Simulation summary

With a fit to the RPA's screening (on r2SCAN's bands), we obtain for AgNbO3 in C2/m a range-separation parameter μ of 1.36 Å⁻¹.
Calculations on InPb2Sb in I-42d with r2SCAN+rVV10 (remark: with most of the surface rearranged) yield an elongation of the equilibrium crystal shape of 1.05 and a Wulff shape flatness of 1.
With DFT (r2SCAN), we obtain for MoNi9Zn2 in P4/mmm, No. 123 an average vacancy-set energy of 1.53 eV.
With G0W0 with spin-orbit coupling, we obtain for Cs2NaGaP2 in Ibam, No. 72 a calculated bandgap of 2.45 eV.